Calculated properties

HSE06 hybrid DFT gives Pa2NHSe2 (Ibam) a calculated band gap Eg of 0.4 eV.
HSE06 with spin–orbit coupling gives the In0.25Al0.4375Ga0.3125N/In0.25Al0.75N heterojunction on a (0001) GaN substrate (remark: the electron barrier from the first layer into the second missed its lab check) a conduction band lineup (In0.25Al0.75N measured from In0.25Al0.4375Ga0.3125N) of 0.285 eV.
r2SCAN meta-GGA predicts that NiPtCuGa (Pmmm) has a principal EFG component Vzz at the Pt site of -19.6 ×10²¹ V/m² and an electric field gradient asymmetry η at the platinum nucleus of 0.48.
r²SCAN+rVV10 shifted to the HSE06 gap predicts that K3Ta2AsSe11 (Cc) has a 589 nm absorption coefficient due to k-conserving transitions of 7.7 per μm.
r2SCAN meta-GGA predicts that Ba2IrPd3Sb4 (P-4m2) has an Ir NQCC (absolute value) of 44.1 MHz and a frequency of the uppermost Ir NQR line of 22.1 MHz.
r2SCAN meta-GGA predicts that Sr2AgRuO6 (R3) has a root mean square atomic displacement (Ag, ∥ c, 298 K) of 0.092 Å, a root-mean-square displacement of silver perpendicular to the c axis at 298 K of 0.093 Å, a root mean square atomic displacement (Sr, ∥ c, 298 K) of 0.115 Å, a root-mean-square displacement of strontium perpendicular to the c axis at 298 K of 0.114 Å, a root mean square atomic displacement (Ru, ∥ c, 298 K) of 0.080 Å and a root-mean-square displacement of ruthenium perpendicular to the c axis at 298 K of 0.081 Å.
r2SCAN meta-GGA predicts that Ir-193 Moessbauer spectrometry of V9Ir (C2/m) has an Ir quadrupole splitting of 0.38 mm/s, a principal EFG component Vzz at the Ir site of 2.47 ×10²¹ V/m² and an electric field gradient asymmetry η at the iridium nucleus of 0.05.
r2SCAN meta-GGA gives ZrPtZn5 (P4/mmm) a principal EFG component Vzz at the Pt site of -17.1 ×10²¹ V/m² and an electric field gradient asymmetry η at the platinum nucleus of 0.00.